First-principles data

* near-interface Ga dangling bond with three As back-bonds at Al2O3/In0.5Ga0.5As(110), 1.2 Å into the In0.5Ga0.5As from interface 1, the upper (110) face of In0.5Ga0.5As against Al2O3, total charge 0, reaction: Ga-H + H2O → Ga-OH + H2: HISS (remark: one path at one site in one model; not checked against measurements) relative energy of the initial configuration (zero: neutral passivated defect alone + gaseous H2O) -0.34 eV, energy at the top of the reaction barrier, taking the isolated uncharged passivated site plus H2O in vacuum as zero 0.55 eV
* near-interface Ge dangling bond with three Ge back-bonds at HfO2/Ge(001), 0.7 Å into the Ge from interface 2, the lower (001) face of Ge against HfO2, total charge 0, reaction: Ge-H + H2O → Ge-OH + H2: r²SCAN+rVV10 (remark: one path at one site in one model; may include a change elsewhere in the stack; not checked against measurements) relative energy of the initial configuration (zero: neutral passivated defect alone + gaseous H2O) -0.60 eV, energy at the top of the reaction barrier, taking the isolated uncharged passivated site plus H2O in vacuum as zero 0.78 eV, EFS relative to isolated neutral passivated site + H2O(g) -0.86 eV
* a Ge dangling bond (backed by two Ge and one O) near the interface of GeO2 on Ge(001), 0.9 Å into the Ge from interface 1, total charge 0, reaction: among the atoms of Ge-Cl + H2O, a step that breaks Ge-Cl and O-H and forms Ge-O, Ge-Cl, Ge-O and O-H: r²SCAN+rVV10 (remark: one path at one site in one model; may include a change elsewhere in the stack; not checked against measurements) relative energy of the initial configuration (zero: neutral passivated defect alone + gaseous H2O) -0.58 eV, EFS relative to isolated neutral passivated site + H2O(g) -0.77 eV
* near-interface Si dangling bond with three Si back-bonds at HfSiO4/Si(001), 0.5 Å into the Si from interface 2, the lower (001) face of Si against HfSiO4, total charge 0, reaction: Si-Cl + H2O → Si-OH + HCl: r2SCAN (remark: one path at one site in one model; not checked against measurements) relative energy of the initial configuration (zero: neutral passivated defect alone + gaseous H2O) -0.70 eV, EFS relative to isolated neutral passivated site + H2O(g) 0.68 eV
* •Si≡O3 defect near the interface of SiO2 on Si-strained Si0.75Ge0.25(110), 4.3 Å into the amorphous SiO2 from interface 2, total charge 0, reaction: Si-F + H2O → Si-OH + HF: HSE06 (remark: one path at one site in one model; not checked against measurements) relative energy of the initial configuration (zero: neutral passivated defect alone + gaseous H2O) 0.42 eV, energy at the top of the reaction barrier, taking the isolated uncharged passivated site plus H2O in vacuum as zero 1.68 eV, EFS relative to isolated neutral passivated site + H2O(g) 0.92 eV
* dangling-bond center P2O≡In• near the interface between Al2O3 and an In-terminated InP(001) substrate, 0.4 Å into the InP from interface 2, the lower cation-terminated (001) face of InP against Al2O3, total charge 0, reaction: In-H + H2O → In-OH + H2: r2SCAN (remark: one path at one site in one model; an end point may not be fully relaxed; the path dips below its start; not checked against measurements) relative energy of the initial configuration (zero: neutral passivated defect alone + gaseous H2O) -0.55 eV
* Ga dangling bond back-bonded to three N atoms near the interface of SiO2 on the polar faces of GaN, 0.7 Å into the GaN from interface 1, the Ga face, (0001), of GaN against SiO2, total charge 0, reaction: Ga-Cl + H2O → Ga-OH + HCl: HSE06 (remark: one path at one site in one model; not checked against measurements) relative energy of the initial configuration (zero: neutral passivated defect alone + gaseous H2O) -0.96 eV, energy at the top of the reaction barrier, taking the isolated uncharged passivated site plus H2O in vacuum as zero 1.09 eV, EFS relative to isolated neutral passivated site + H2O(g) 0.74 eV